| compound | space group | theory | result |
|---|---|---|---|
| CsSb₄O₆Cl | P6/mmm, hexagonal | r2SCAN+SOC | energy separation of the spin-split valence bands 0.00 meV; spin-splitting parameter α of the valence band 0.00 eV Å; SOC-induced conduction-band spin splitting 0.00 meV; CB spin-splitting coefficient α 0.00 eV Å |
| AgScSnS₃ | Pnma, orthorhombic | r2SCAN+SOC | energy separation of the spin-split valence bands 0.00 meV; spin-splitting parameter α of the valence band 0.00 eV Å; SOC-induced conduction-band spin splitting 0.00 meV; CB spin-splitting coefficient α 0.00 eV Å |
| Sr₂Mg₃F₁₀ | C2/m, monoclinic | r2SCAN+SOC | energy separation of the spin-split valence bands 0.00 meV; spin-splitting parameter α of the valence band 0.00 eV Å; SOC-induced conduction-band spin splitting 0.00 meV; CB spin-splitting coefficient α 0.00 eV Å |
| CsCaTaS4 | P21/m | r2SCAN+SOC | energy separation of the spin-split valence bands 0.00 meV; spin-splitting parameter α of the valence band 0.00 eV Å; SOC-induced conduction-band spin splitting 0.00 meV; CB spin-splitting coefficient α 0.00 eV Å |
| Cs₂HgIBr₃ | P2₁/m, monoclinic | r2SCAN+SOC | energy separation of the spin-split valence bands 0.00 meV; spin-splitting parameter α of the valence band 0.00 eV Å; SOC-induced conduction-band spin splitting 0.00 meV; CB spin-splitting coefficient α 0.00 eV Å |
| K₂Ni₃Se₄ | Fmmm, orthorhombic | r2SCAN+SOC | energy separation of the spin-split valence bands 0.00 meV; spin-splitting parameter α of the valence band 0.00 eV Å; SOC-induced conduction-band spin splitting 0.00 meV; CB spin-splitting coefficient α 0.00 eV Å |
| CsSb₂O₄(PO₄) | C2/m, monoclinic | r2SCAN+SOC | energy separation of the spin-split valence bands 0.00 meV; spin-splitting parameter α of the valence band 0.00 eV Å; SOC-induced conduction-band spin splitting 0.00 meV; CB spin-splitting coefficient α 0.00 eV Å |
| LiBaMg2AlSi3O10F2 | P1 | r2SCAN+SOC | energy separation of the spin-split valence bands 4 meV; SOC-induced conduction-band spin splitting 0.00 meV |
| CdAl₄Sb₄S | R3m, rhombohedral | r2SCAN+SOC | energy separation of the spin-split valence bands 0.00 meV; SOC-induced conduction-band spin splitting 2 meV; CB spin-splitting coefficient α 0.21 eV Å |
| C₁₅H₁₃ClN₂O₂S | P-1, triclinic | r2SCAN+SOC | energy separation of the spin-split valence bands 0.00 meV; spin-splitting parameter α of the valence band 0.00 eV Å; SOC-induced conduction-band spin splitting 0.00 meV; CB spin-splitting coefficient α 0.00 eV Å |
| BaSrZr₂O₆ | P4/mmm, tetragonal | r2SCAN+SOC | energy separation of the spin-split valence bands 0.00 meV; spin-splitting parameter α of the valence band 0.00 eV Å; CB split-off energy 0.080 eV; SOC-induced conduction-band spin splitting 0.00 meV; CB spin-splitting coefficient α 0.00 eV Å |
| RbK₂Ag₃Bi₂ | R-3m, rhombohedral | r2SCAN+SOC | energy separation of the spin-split valence bands 0.00 meV; spin-splitting parameter α of the valence band 0.00 eV Å; SOC-induced conduction-band spin splitting 0.00 meV; CB spin-splitting coefficient α 0.00 eV Å |
| Cd₂GeSe₄ | I-42m, tetragonal | r2SCAN+SOC | energy separation of the spin-split valence bands 0.00 meV; SOC-induced conduction-band spin splitting 0.00 meV |
| NaB₃H₈ | Pmmn, orthorhombic | r2SCAN+SOC | energy separation of the spin-split valence bands 0.00 meV; spin-splitting parameter α of the valence band 0.00 eV Å; SOC-induced conduction-band spin splitting 0.00 meV; CB spin-splitting coefficient α 0.00 eV Å |
| Rb₄SrBr₆ | R-3c, rhombohedral | r2SCAN+SOC | energy separation of the spin-split valence bands 0.00 meV; spin-splitting parameter α of the valence band 0.00 eV Å; SOC-induced conduction-band spin splitting 0.00 meV; CB spin-splitting coefficient α 0.00 eV Å |
| TiSi₂O₆ | C2/c, monoclinic | r2SCAN+SOC | energy separation of the spin-split valence bands 0.00 meV; spin-splitting parameter α of the valence band 0.00 eV Å; SOC-induced conduction-band spin splitting 0.00 meV; CB spin-splitting coefficient α 0.00 eV Å |
| Ba₂SrAl₂P₄ | C2/m, monoclinic | r2SCAN+SOC | energy separation of the spin-split valence bands 0.00 meV; spin-splitting parameter α of the valence band 0.00 eV Å; SOC-induced conduction-band spin splitting 0.00 meV; CB spin-splitting coefficient α 0.00 eV Å |
| Li₄I₃Br | Pmn2₁, orthorhombic | r2SCAN+SOC | energy separation of the spin-split valence bands 0.00 meV; SOC-induced conduction-band spin splitting 0.00 meV |
| FrAg₂AuS₂ | C2/m, monoclinic | r2SCAN+SOC | energy separation of the spin-split valence bands 0.00 meV; spin-splitting parameter α of the valence band 0.00 eV Å; SOC-induced conduction-band spin splitting 0.00 meV; CB spin-splitting coefficient α 0.00 eV Å |
| AgSbS₂ | P2/c, monoclinic | r2SCAN+SOC | energy separation of the spin-split valence bands 0.00 meV; spin-splitting parameter α of the valence band 0.00 eV Å; SOC-induced conduction-band spin splitting 0.00 meV; CB spin-splitting coefficient α 0.00 eV Å |
| Cs₄Sr₃Br₁₀ | I4/mmm, tetragonal | r2SCAN+SOC | energy separation of the spin-split valence bands 0.00 meV; spin-splitting parameter α of the valence band 0.00 eV Å; SOC-induced conduction-band spin splitting 0.00 meV; CB spin-splitting coefficient α 0.00 eV Å |
| GeSb | C2/m | r2SCAN+SOC | energy separation of the spin-split valence bands 0.00 meV; spin-splitting parameter α of the valence band 0.00 eV Å; SOC-induced conduction-band spin splitting 0.00 meV; CB spin-splitting coefficient α 0.00 eV Å |
| TlY(SeO4)2 | C2/m | r2SCAN+SOC | energy separation of the spin-split valence bands 0.00 meV; spin-splitting parameter α of the valence band 0.00 eV Å; SOC-induced conduction-band spin splitting 0.00 meV; CB spin-splitting coefficient α 0.00 eV Å |
| MgP2O6 | C2/c | r2SCAN+SOC | energy separation of the spin-split valence bands 0.00 meV; spin-splitting parameter α of the valence band 0.00 eV Å; SOC-induced conduction-band spin splitting 0.00 meV; CB spin-splitting coefficient α 0.00 eV Å |